Calculated properties

T-phase (P42/nmc) HfO2 (110) film with 6 layers of metal ions and vacuum on both sides, 3.6 × 3.6 × 5.2 Å cell setting, 2×1 lateral supercell, adsorbate-free, no symmetry breaking allowed by HSE06 on r2SCAN+rVV10 geometries (remark: not checked against measurements; keeps its phase only while its symmetry is held; the k-mesh can miss a band edge) => ionization energy averaged over both surfaces 8.23 eV, EA (average of both surfaces) 3.17 eV, computed band-gap energy (counting any surface states) 5.1 eV
free-standing (101) slab of polar orthorhombic (Pca21) ZrO2 with 8 cation layers, polar axis: c, cell area: 37 Å², HCl uptake: 1 per face per cell, face labels: as-cut polarization by one-shot HSE06 on r2SCAN+rVV10 orbitals and geometries (remark: not checked against measurements; the film left that phase as it relaxed, and what it became depends on the search; sensitive to the arrangement of H; the k-mesh can miss a band edge) => IP of the P+ surface 8.52 eV, ionization energy of the negative polar surface 7.73 eV, χ (P⁺ surface) 3.14 eV, electron affinity χ of the negatively poled surface 2.34 eV, computed band-gap energy (counting any surface states) 5.4 eV
free-standing (101) slab of polar orthorhombic (Pca21) Hf0.5Zr0.5O2 with 4 cation layers, P ∥ c, alternating Hf/Zr planes, 3 H2O(ads) per face and 1 H⁺ moved (P+ face → P− face) per 37 Å² by one-shot HSE06 on r2SCAN+rVV10 orbitals and geometries (remark: this method missed its lab check; sensitive to the arrangement of H; the k-mesh can miss a band edge) => ionization energy from the bulk VBM at the positive polar surface 7.55 eV, depth of the bulk valence band maximum below the vacuum level of the negative polar face 6.42 eV